DFT results

Calculations on Sc2MnFeSi2C [Cm] with r2SCAN yield a C44 of 118 GPa, a C55 of 83.6 GPa, a C66 of 79.2 GPa, a C15 of 14.3 GPa, a C25 of 0.4 GPa and a C35 of -1.1 GPa.